First-principles data

compound, symmetry, functional, result
monoclinic C5H4BrCl2CuN, C2/c, r2SCAN+rVV10, elastic modulus c44 8.3 GPa; elastic modulus c55 5.1 GPa; elastic modulus c66 3.9 GPa; elastic modulus c15 -3.3 GPa; elastic modulus c25 1.7 GPa; elastic modulus c35 -3.4 GPa
monoclinic Cu2NiGeS4, C2, r2SCAN, elastic modulus c11 129 GPa; elastic modulus c12 66.0 GPa; elastic modulus c13 50.9 GPa; elastic modulus c22 115 GPa; elastic modulus c23 73.1 GPa; elastic modulus c33 129 GPa